Calculated properties

adsorbed Zn monomer on Si(100)-(2×1) with one H at each end of every surface dimer, unreacted with the surface by r²SCAN+rVV10 (remark: this method missed its lab check) → adsorption energy relative to the isolated gas-phase atom (positive = exothermic) 0.27 eV